Simulation summary

1. Ag8O3S (P-42m): DFT (PBE) (remark: doubtful: it includes the strain energy of another functional's geometry) ΔEf -0.04 eV atom⁻¹
2. ordered Cd0.5Hg0.5Se0.5Te0.5 (#160): PET-OMAD-S (machine-learned potential) ΔEf -0.29 eV atom⁻¹